Simulation summary

Crystal  Symmetry  Case  lab value  Method  Remark  Result
ReSTe  P-6m2  -  -  LAK  -  magnetic moment per atom 0.29 μB/atom
ordered MoS0.8Se1.2  P-3m1  -  -  rev-vdW-DF2  -  enthalpy of formation -0.58 eV/atom
NaCl-type CdSe  -  -  -  PBEsol  -  mean carrier speed at the Fermi energy 4.520 10⁵ m/s
ordered In0.8Al0.2Sb  Imm2  under an applied pressure of 1.5 GPa  -  PET-OMAD-S (machine-learned potential)  -  atomic volume 32.3 Å³ per atom
TaVMo  P3m1  -  -  MACE-MPA-0 (machine-learned potential)  -  atomic volume 15.9 Å³ per atom
CuAlTe2  P3m1  -3% equibiaxial strain in (0001), other strain components zero  -  PET-OMAD-S (machine-learned potential)  -  energy difference ΔE with respect to the unstrained lattice 21.18 meV atom⁻¹; ⟨σ_∥⟩ (tension positive) -4.433 GPa
Y3Sc2InSb6  P3m1  -  -  r2SCAN  -  density ρ 5.897 g cm⁻³; average nearest-neighbor distance ⟨d_NN⟩ 3.014 Å; a 4.296 Å; c-axis lattice parameter 21.18 Å; average distance from the Sb site to its 6 nearest neighbors 3.045 Å
PtTe2  P-3m1  -  -  WC  -  mean density of states in a window of roughly ±0.2 eV centred on E_F 0.427 states/eV per atom
NaAsNF  R3m  -  -  PBE+D3(BJ)  -  atomic volume 12.9 Å³ per atom
Zn3SeTe2  Imm2  -  -  PBEsol  -  transverse acoustic velocity v_T in polycrystalline form 2.113 km/s; Debye temperature Θ_D from the average sound velocity 237.2 K
BaAl2HfO6  P4/mmm  -  -  SevenNet-l3i5 (machine-learned potential)  -  Hill shear modulus 107.5 GPa; polycrystalline Young's modulus (Hill) 270.5 GPa; elastic constant C11 288.9 GPa; elastic constant C12 167.0 GPa; elastic constant C13 103.4 GPa; elastic constant C33 351.6 GPa
ordered FeCuIn0.5Al0.5  P-6m2  under an applied pressure of 2.5 GPa  -  PBE  -  ΔV/V -2.086 %
GaAl2PAs2  P3m1  under an applied pressure of 2 GPa  -  r2SCAN  -  atomic volume 21.6 Å³ per atom
half-Heusler YNiBi  -  -  -  PBEsol  -  enthalpy of formation -0.73 eV/atom
CaZnO2  P-4m2  -  -  rigid-ion Morse (force field)  doubtful: it relaxed to a cell whose proportions differ from the given one's by over 8%; without LO-TO splitting  highest optical phonon frequency at Γ 596 1/cm
rock-salt SiC  Fm-3m  -  SiC (phase not stated): band gap 3.26 eV  RPBE  -  calculated E_gap 0.00 eV
rutile-type VF2  -  +1% equibiaxial strain in (001), other strain components zero  -  PBEsol  -  average nearest-neighbor distance ⟨d_NN⟩ 2.073 Å; shortest V–X distance (X in the first shell) 2.073 Å; maximum first-shell V–neighbour separation r_max 2.085 Å
Pb2SnTiO6  P4/mmm  -  -  r2SCAN  doubtful: it includes the strain energy of another functional's geometry  enthalpy of formation -2.06 eV/atom
ordered Mg0.2Zn0.8O  R3m  under biaxial strain of +3% in the (0001) plane  -  PBE  -  a 3.370 Å; c-axis lattice parameter 39.09 Å; density ρ 4.740 g cm⁻³; average nearest-neighbor distance ⟨d_NN⟩ 2.011 Å; shortest Mg–X distance (X in the first shell) 2.001 Å; maximum first-shell Mg–neighbour separation r_max 2.025 Å
HfWTi2O8  Pm  under biaxial strain of +0.5% in the (001) plane  -  SevenNet-0 (machine-learned potential)  -  atomic volume 11.7 Å³ per atom
Si5GeN8  Pm  -0.8% biaxial strain in the (100) plane  -  PBEsol  -  directionally averaged hole effective mass (harmonic mean) 1.082 m₀; energy difference ΔE with respect to the unstrained lattice 2.004 meV atom⁻¹; ⟨σ_∥⟩ (tension positive) -3.652 GPa
Na2HgO2  I4/mmm  under biaxial strain of +2.4% in the (001) plane  -  PBE  -  electron band mass 0.56 m₀
SnGe  P63mc  -  -  PBE  -  a 4.388 Å; c-axis lattice parameter 7.193 Å; density ρ 5.299 g cm⁻³; average nearest-neighbor distance ⟨d_NN⟩ 2.687 Å; shortest Ge–X distance (X in the first shell) 2.687 Å; maximum first-shell Ge–neighbour separation r_max 2.701 Å
Ge2Ga2Te5  P-3m1  -  -  rev-vdW-DF2  -  atomic volume 26.9 Å³ per atom
PtPdFe2  P4mm  -  -  LDA  -  mean density of states in a window of roughly ±0.2 eV centred on E_F 0.851 states/eV per atom; mean carrier speed at the Fermi energy 3.356 10⁵ m/s; spin polarisation of the electronic states near the Fermi level -42.18 %; maximum atom-resolved spin moment 2.839 μB
Ir4GeSi  P-6m2  at 6 GPa  -  PBEsol+SOC  -  mean density of states in a window of roughly ±0.2 eV centred on E_F 0.494 states/eV per atom
HgF2  Fm-3m  on the lattice of CdF2  -  GW (G₀W₀@PBE)  -  calculated E_gap 2.71 eV
Mn2TiMoO7  Cm  -  -  PBEsol  -  atomic volume 13.0 Å³ per atom
Ti4CN3  Cmmm  -0.8% uniaxial strain along [001]  -  MACE-MPA-0 (machine-learned potential)  -  energy difference ΔE with respect to the unstrained lattice 0.913 meV atom⁻¹; longitudinal stress in uniaxial tension (+) or compression (−) -3.786 GPa
B2 MnZn  -  under biaxial strain of -3.6% in the (001) plane  -  LDA  -  magnetic moment per atom 0.00 μB/atom
LaLuO3  P3m1  under biaxial strain of +2% in the (0001) plane  unstrained LaLuO3 (perovskite, Pnma): optical gap 5.6 eV  HSE06@PBE  -  calculated lowest direct bandgap 6.192 eV
VSeO4  P21/c  no spin  -  PBEsol  -  energy relative to the ferromagnetically initialized configuration 18.31 meV per V atom